Simulation summary

## BN [F-43m], C on B's site next to interstitial H, charge +1, spin 1/2, about C3v symmetry, nucleus: N with 1 C at 1.44 Å and 3 B at 1.57 to 1.62 Å, 1.44 Å from the atom with the most spin, mean of 3 alike
PBEsol on HSE06 geometries results
isotropic hyperfine parameter A_iso of ¹⁴N: -2.81 MHz
¹⁴N anisotropic hyperfine constant b (A∥ = a + 2b): 2.43 MHz
quadrupolar coupling constant C_Q for nitrogen-14: 2.53 MHz
spin density integrated over the atom's Voronoi cell: 0.030 electrons

## aqueous complex formation ([Ni(C2H8N2)2(H2O)2]^2+ + C2H8N2 = [Ni(C2H8N2)3]^2+ + 2 H2O), ligand, in any protonation state: ethylenediamine
r2SCAN-D4/SMD//B3LYP-D4 with 12 explicit outer waters results
remark: the same calculation in ωB97M-V/SMD missed its lab check; the method's mean absolute error on like measurements is 2.9 log units; a structure keeps a stray imaginary mode
log₁₀ K_bind (25 °C): 2.3

## gas-phase dissociation S(OiPr)2 → S(OiPr) + OiPr
CCSD(T)//ωB97X-D3(BJ) results
remark: not checked against measurements
bond cleavage energy at 0 K: 2.84 eV

## monoclinic Ga2O3, hafnium at the gallium position neighboring a gallium vacancy, on Ga bonded to 4 O at 1.84 Å on average and Ga bonded to 4 O at 1.84 Å on average, magnetization 1 μB per cell at charge -1 and 0 μB per cell at charge -2, not the lowest-energy form at charge -2
HSE06 hybrid DFT results
remark: it has rearranged away from the named sites; one charge is never the lowest (negative U); such energies were too low in their lab check
vertical optical emission energy, conduction band to defect, charge -1 before capture: 0.68 eV
E_abs for electron photoemission to the conduction band from q = -2 (vertical): 3.16 eV

## the aqueous cleavage of the Si-Si bond of Si(OH)3-SiF3 (a cluster model of silicon) by HF, 3 further explicit waters, etchant at 1 mol/L, associative path
PBE0-D3(BJ)/SMD//B3LYP-D4 results
remark: this method missed its lab check; the change with temperature is unreliable
log10 of the per-bond transition state theory rate in s⁻¹ at 80 °C in 1 M etchant: 4.8

## surface reaction Hf(CH3O)(CH3)_ads → Hf(CH3)_ads + CH3O_ads at the Hf/N-terminated (100) surface of HfN
harmonic transition-state theory on optB88-vdW//rev-vdW-DF2 results
remark: the same calculation in rev-vdW-DF2 missed its lab check on barriers
log10 k_f(200 °C) in s⁻¹: -5.0
log10 k_f(300 °C) in s⁻¹: -2.0
log10 k_f(400 °C) in s⁻¹: 0.0
log10 of the site-normalized backward rate constant in s⁻¹ at unit coverages, 300 °C: 6.8

## GaP, tungsten at the gallium position, charge +1, spin 1, about Td symmetry, nucleus: W with 4 P at 2.36 Å, part of the defect and with the most spin
r2SCAN on HSE06 geometries results
spin density integrated over the atom's Voronoi cell: 1.407 electrons

## amorphous In-Ga-Zn oxide (In:Ga:Zn = 3:2:1), O atom (bonded to 1 In and 2 Ga; 3.55 Å from the defect) at interstitial H (charge +1; as a hydroxyl; nearest metals Ga at 2.3 Å, Zn at 2.5 Å, Ga at 2.7 Å, In at 2.7 Å and Ga at 3.0 Å)
r2SCAN meta-GGA results
remark: such values missed their lab check; a learned potential made the glass
¹⁷O QCC (C_Q): 5.39 MHz
electric field gradient asymmetry parameter: 0.80

## atomic bromine (one atom) on free-standing pristine ML 1H-WSe2
RPBE-D3(0) on r2SCAN+rVV10 geometries results
remark: barely checked against measurements
adsorption energy E_ads at the most favourable site (referenced to the free atom, positive means bound): 0.89 eV
relative energy at the most stable site, ½ Br2 reference: 0.22 eV

## GaAs, magnesium at the gallium position neighboring selenium at the arsenic position, charge 0, atom: Mg with 3 As at 2.53 Å and 1 Se at 2.59 Å, part of the defect
r2SCAN meta-GGA results
ground-state Bader charge of Mg: 1.54 e

## one Cl atom on free-standing graphene with a divacancy whose 4 rim atoms each carry one H
HSE06-D3(BJ) on r2SCAN+rVV10 geometries results
remark: barely checked against measurements
adsorption energy E_ads at the most favourable site (referenced to the free atom, positive means bound): 1.29 eV
relative energy at the most stable site, ½ Cl2 reference: 0.03 eV
energy relative to an adatom on the pristine sheet, at its deepest site: -0.61 eV

## hydroxylated α-cristobalite SiO2(101) (single silanols, 4.9 OH/nm²), reaction Ga-O-H* + LaCp3 → Ga-O-La(C5H5)2* + CpH (next cycle's ligand exchange; following O-H* + GaMe3 → O-GaMe2* + CH4 and then O-GaMe2* + H2O → O-GaMe(OH)* + CH4 and then O-GaMe(OH)* + H2O → O-Ga(OH)2* + CH4; the grafted Ga is bonded to one O and one OH of the surface), computational cell spanning 1.63 nm^2
HSE06-D3(BJ)//r2SCAN+rVV10 results
remark: r2SCAN+rVV10 missed its lab check on barriers; the reference surface relaxed to a lower form; the starting fragment isn't quite the equation's
activation energy from the adsorbed state: 0.60 eV
energy of the transition state with respect to the infinitely separated reactants: -0.95 eV
backward activation energy from the adsorbed product complex: 0.75 eV
largest energy rise from any state to any later state along the reaction coordinate, including product desorption: 0.84 eV

## hexagonal La2O3 [P-3m1], hafnium at the lanthanum position neighboring zirconium at the lanthanum position, lowest formation energy configuration for each q
DD-r2SCAN results
remark: not checked against measurements
defect relaxation volume for q = 0: -6.4 Å^3
strain derivative of the formation energy in charge state 0 under tensile biaxial strain in the (001) plane: 220 meV/%
strain sensitivity of the defect formation energy under [100] uniaxial tensile stress, signed minimum over orientations (q = 0): -47 meV/%
dE_f/dε for uniaxial stress ∥ [100] (ε > 0 in tension, q = 0, max. over orientations): 88 meV/%

## process S(O)2(OH)(OOH) + Ge(OH)2(GeH3)2 → H2SO4 + Ge(OH)2(GeH3)(OGeH3) in the aqueous phase, 1 molar in pure water, molecules treated as undissociated, explicit solvent omitted
PBE0-D3(BJ)/SMD//B3LYP-D4 results
remark: checked against only a few measurements
ΔG of reaction (25 °C): -384.2 kJ/mol

## Ti3SiC2 [P6_3/mmc], cadmium diffusion by exchange with a vacancy, on the Si sublattice, in a pair with one Si vacancy
PBEsol on r2SCAN geometries results
remark: the same calculation in r2SCAN missed its lab check; diffusion in real samples may be far faster
E_a for diffusion, equilibrium c_v, vs. bulk Si: 3.29 eV

## RuAl [Pm-3m], indium diffusion by exchange with a vacancy, on the Ru sublattice, in a pair with one Ru vacancy
RPBE on r2SCAN geometries results
remark: not checked against measurements; an upper bound; activation energies built on it missed their lab check
migration energy for three-dimensional diffusion: 2.25 eV
energy of the highest solute–vacancy exchange transition state above the lowest-energy solute–vacancy pair: 1.77 eV

## corundum (Al2O3), interstitial silver, total magnetic moment 1 μB for q = 0 and 0 μB for q = -1, metastable configuration at q = 0
HSE06 hybrid DFT results
remark: one charge is never the lowest (negative U); one vibration describes it poorly; such barriers missed their lab check, and real ones can be far lower
height of the crossing point above the initial-state minimum in the configuration coordinate diagram, electron capture at q = 0: 0.01 eV
Marcus barrier for electron capture in charge state 0: 0.00 eV

## bare rutile SnO2(110), surface Sn atom (bonded to 5 O, and to O of the adsorbate; 1.5 Å below the adsorbate-free surface's top heavy atom; one of 2 alike) beside reacted HCOOH (split into CHO2 (on Sn) and H (on O)), coverage 0.78 per nm²
PBEsol ΔSCF on r2SCAN+rVV10 geometries results
remark: its lab check passed, but had no case like this; other products may be lower
Sn 3d5/2 binding energy shift relative to the substrate peak: 0.37 eV

## perovskite-phase SrZrO3 with 1 magnesium and 2 niobium co-substituted for zirconium in every 8 formula units, lowest-energy ordering found, zero-stress cell, space group P-1, pseudocubic lattice parameters a ≤ b ≤ c, single domain at 0 K under fixed strain
DFT (PBEsol) results
remark: not checked against measurements
large-signal permittivity along a over ±1 MV/cm: 50.0
induced dipole moment per unit volume along a at 1 MV/cm: 4.34 μC/cm²
energy stored per unit volume at 1 MV/cm in the a direction: 2.18 J/cm³

## rutile TiO2 [P4_2/mnm], molybdenum at the titanium position, charge +1, spin 1/2, about Cs symmetry, nucleus: O with 3 Ti at 1.95 Å, 5.44 Å from the atom with the most spin, mean of 2 alike
PBEsol on HSE06 geometries results
remark: its structure isn't quite that of the measured centre
a_iso(¹⁷O): -2.33 MHz
anisotropic ¹⁷O hyperfine coupling constant b (A∥ = a + 2b): -0.09 MHz
C_Q(¹⁷O): 0.97 MHz
spin density integrated over the atom's Voronoi cell: 0.001 electrons

## bixbyite In2O3 [Ia-3], cobalt at the indium position, on In bonded to 6 O at 2.18 Å on average, magnetization 1 μB per cell at charge +1 and 2 μB per cell at charge 0, not the lowest-energy form at charge 0
r2SCAN meta-GGA results
remark: a lower electronic state was found; the host also self-traps holes; from an extrapolated curve; such barriers missed their lab check, and real ones can be far lower
classical h⁺ capture barrier (CCD curve crossing, q_initial = 0): 0.03 eV

## aqueous conversion of [Ru(C6H18N4)(H2O)2]³⁺ (octahedral, doublet, ligand bound by 4 amine N) to [Ru(C6H19N4)(OH)(H2O)2]³⁺ (octahedral, doublet, ligand bound by 3 amine N, protonated at amine N), balanced by liquid water; ligand, in any protonation state: triethylenetetramine
r2SCAN-D4/SMD//B3LYP-D4 with no outer waters results
remark: not checked against measurements
standard Gibbs energy difference (products − reactants) at 25 °C: 7.6 kJ/mol

## monoclinic HfO2 [P2_1/c], rhodium at the hafnium position, charge -2, spin 1/2, about C1 symmetry, nucleus: O with 2 Hf at 1.99 to 2.09 Å and 1 Rh at 2.02 Å, 2.02 Å from the atom with the most spin
DD-PBE0 on HSE06 geometries results
a_iso(¹⁷O): -3.62 MHz
anisotropic ¹⁷O hyperfine coupling constant b (A∥ = a + 2b): -0.62 MHz
C_Q(¹⁷O): -3.29 MHz
spin density integrated over the atom's Voronoi cell: -0.001 electrons

## bare GaN(10-10), C atom (bonded to H and 2 C; C-C 1.38 to 1.39 Å; one of 2 alike) of intact adsorbed pyridine, coverage 1.01 per nm²
r2SCAN ΔSCF on r2SCAN+rVV10 geometries results
remark: its lab check passed, but had no case like this; less sure, as electrons probably drifted into a level that the hole pulls down
C 1s core ionization energy (relative to the vacuum level of the surface with no adsorbate, calibrated using one experimental peak): 291.04 eV